substitutional Sn at a site 4.6 Å below the W(100) surface by r2SCAN+rVV10 on rescaled rev-vdW-DF2 geometries (remark: the same calculation in rev-vdW-DF2 missed its lab check on pure metals) -> ΔE_sub for host + α-Sn(s) → Sn-substituted host + W(s) 2.12 eV
N in place of one Al atom in the top plane of the Al/Ni-terminated NiAl(110) surface, N relaxes off the site by r2SCAN+rVV10 on rescaled rev-vdW-DF2 geometries (remark: the same calculation in rev-vdW-DF2 missed its lab check on pure metals) -> substitutional impurity formation energy (μ_N set by gaseous NH3 minus 3/2 H2, μ_Al by bulk solid Al) 3.15 eV, ΔE_seg (this site minus the equivalent site at 4.2 Å depth) -1.58 eV